Calculated properties

compound, space group, functional, remark, result
ordered CdBr₀.₂₅Cl₁.₇₅, Pm, r2SCAN+D4, doubtful, harmonic average of the effective mass of holes over crystal directions 1.310 m_e
MgSc₂Se₄, R3̄m, r2SCAN+rVV10, -, harmonic average of the effective mass of holes over crystal directions 1.154 m_e
ordered Hf₀.₅Ti₀.₅Se₂, P2₁, SCAN, -, harmonic average of the effective mass of holes over crystal directions 0.315 m_e
B₂Ba₂O₆Sr, R3̄m, AM05, doubtful, harmonic average of the effective mass of holes over crystal directions 1.685 m_e
CdMgS₂SeSn, Cm, AM05, -, harmonic average of the effective mass of holes over crystal directions 0.486 m_e
ordered Mg₀.₅Zn₀.₅Se, R3m, PBEsol, -, harmonic average of the effective mass of holes over crystal directions 0.310 m_e; Voigt–Reuss–Hill shear modulus 19.87 GPa; VRH Young's modulus 53.20 GPa; elastic stiffness constant C11 87.04 GPa; elastic stiffness constant C12 40.34 GPa
Ga4Br3Cl, Cm, HSE06+D3(BJ), -, harmonic average of the effective mass of holes over crystal directions 0.229 m_e; mixing energy relative to GaCl and GaBr in the Cmcm structure 1.966 meV/atom
ordered Cs₀.₇₅K₀.₂₅H, Cmmm, HSE06, doubtful, harmonic average of the effective mass of holes over crystal directions 0.757 m_e
ordered Mg₂Sn₀.₇₅Ge₀.₂₅, Pm3̄m, mBJ, -, harmonic average of the effective mass of holes over crystal directions 0.194 m_e
ordered KI₁.₅Br₀.₅, C2/m, r2SCAN, doubtful, harmonic average of the effective mass of holes over crystal directions 3.719 m_e
Al₄AsIn₂PSb₄, Cm, HSE06, -, harmonic average of the effective mass of holes over crystal directions 0.168 m_e; mixing energy relative to InAl₂PSb₂ and InAl₂AsSb₂ in the P3m1 structure -0.319 meV/atom
MgO₃Zn₂, P3m1, rSCAN, doubtful, harmonic average of the effective mass of holes over crystal directions 0.759 m_e
KCd2InTe2Se2, Fmm2, LDA, -, harmonic average of the effective mass of holes over crystal directions 0.302 m_e
Cl₃H₃S₃TiZr₂, Cm, r2SCAN+D3(BJ), -, harmonic average of the effective mass of holes over crystal directions 0.928 m_e
Cd₂GeP₄Si, I4̄, TASK, -, harmonic average of the effective mass of holes over crystal directions 0.309 m_e
MgSn3O4, Pmm2, r2SCAN+rVV10, -, harmonic average of the effective mass of holes over crystal directions 0.574 m_e
Be₂SeTe₃Zn₂, C2, r2SCAN, -, harmonic average of the effective mass of holes over crystal directions 0.299 m_e; highest zone-center phonon frequency of the computed cell 476.0 cm-1; mixing energy relative to BeZnTe₂ and BeZnSe₂ in the I4̄2d structure 16.64 meV/atom
Au2In2TeSe3, C2, PBEsol, -, "harmonic average of the effective mass of holes over crystal directions 0.664 m_e; Voigt–Reuss–Hill shear modulus 11.83 GPa; VRH Young's modulus 30.76 GPa; Poisson's ratio from the Hill-averaged bulk and shear moduli 0.300; speed of sound (longitudinal, polycrystalline) 2.331 km/s"
Al₃As₆BGaIn, Cm, PBEsol, doubtful: the gap is so narrow that the bands may be inverted, harmonic average of the effective mass of holes over crystal directions 0.166 m_e
CN₂Rb₂, C2/m, optB86b-vdW, doubtful, harmonic average of the effective mass of holes over crystal directions 2.466 m_e
H₂Na₂SSe, Pm, r2SCAN, doubtful, harmonic average of the effective mass of holes over crystal directions 0.793 m_e
Cs2TaNbO6, Amm2, SOGGA, -, harmonic average of the effective mass of holes over crystal directions 1.834 m_e
ordered Sr₀.₇₅Ca₀.₂₅Br₂, I4/mmm, PBEsol, doubtful, harmonic average of the effective mass of holes over crystal directions 0.759 m_e
CaLiP, P6̄m2, r2SCAN, doubtful, harmonic average of the effective mass of holes over crystal directions 0.841 m_e